| Compound | Space group | System | observed | Method | Result |
|---|---|---|---|---|---|
| TlOBr | Pmmn | - | - | rev-vdW-DF2 | theoretical direct band gap 0.626 eV |
| Cd₂ZnSSe₂ | Cmc2₁, orthorhombic | - | - | r2SCANh | theoretical direct band gap 2.041 eV |
| Cd2MgSSe2 | P-3m1 | - | - | SCAN+rVV10 | theoretical direct band gap 1.491 eV |
| corundum-type gallia | - | +0.75% [0001]/[112̄0] shear strain | unstrained Ga2O3 (α (corundum), R-3c): smallest direct gap 5.3 eV | HSE06 | theoretical direct band gap 4.852 eV; E(ε) − E(0) 0.152 meV per atom; shearing stress 0.631 GPa |
| BaNaAlF6 | P312 | at 1.5 GPa | - | HSE06 | theoretical direct band gap 9.027 eV |
| Ba₂Bi₂O₅ | Ima2, orthorhombic | (001)-plane biaxial strain: -1.5% | - | HSE06 | theoretical direct band gap 2.478 eV; E(ε) − E(0) 4.000 meV per atom; average in-plane normal stress (+ tensile, − compressive) -2.042 GPa |
| W₂MoS₂Se₄ | P3m1, trigonal | - | - | HSE06+D3(BJ) | theoretical direct band gap 1.238 eV |
| alpha-selenium(IV) oxide | - | uniaxially strained by -3.6% along [100] | - | HSE06+D3(BJ) | theoretical direct band gap 5.174 eV; optical transition energy (median) 8.551 eV |
| arsenic(III) selenide | C2/m, monoclinic | uniaxially strained by -1% along [010] | unstrained As2Se3 (phase not stated): smallest direct gap 2.0 eV (single crystal, 300 K, optical absorption) | PBEsol+D3(BJ) | theoretical direct band gap 0.617 eV |
| silver dicyanamide | Pnma, orthorhombic | external pressure of 8 GPa | - | HSE06 | theoretical direct band gap 4.764 eV |
| Ga₄In₃N₇ | R3m, rhombohedral | - | - | PBEsol | theoretical direct band gap 0.674 eV |
| SbGaF₆ | R3̄, rhombohedral | - | - | HSE06 | theoretical direct band gap 5.426 eV |
| Ti₄PtS₁₀ | C2/m, monoclinic | lattice parameters set to Sn₄PtS₁₀ values | - | GW (G0W0@r2SCAN) | theoretical direct band gap 1.471 eV |
| Al₂NP | R3m, rhombohedral | external pressure of 8 GPa | - | HSE06 | theoretical direct band gap 0.344 eV |
| InAlO₃ | R3c, rhombohedral | (0001)-plane biaxial strain: -0.5% | - | evGW@r2SCAN | theoretical direct band gap 4.995 eV |
| Pb3Cl4Br2 | P-3m1 | - | - | HSE06 | theoretical direct band gap 4.067 eV |